| Compound | Symmetry | Case | Theory | Mean atomic volume [Å³/atom] |
|---|---|---|---|---|
| monoclinic Si$_8$C$_7$Ge | Pm | uniaxial strain ε = +1.5% along [001] | PBE | 12 |